Calculated properties

Ag$_{2}$CdGeS$_{2}$Se$_{2}$ [Fmm2]; HSE06; length of lattice vector a 8.044 Å; b-axis lattice constant 8.252 Å; unit cell dimension c 12.00 Å; ρ$_{calc}$ 5.194 g/cm3; average nearest-neighbor distance 2.394 Å; mean nearest-neighbour (NN) distance of silver for a coordination number of 4 2.607 Å